DFT results

r²SCAN+rVV10 predicts that trimethoxy(propyl)silane adsorbed on amorphous SiO2 with 4.1 OH per nm² (1.45 nm² cell) (remark: not checked against measurements; one patch of a glass that a learned potential made; the slab has a lower form) has a ΔE_ads for the molecularly adsorbed state (negative = stable) of -1.42 eV.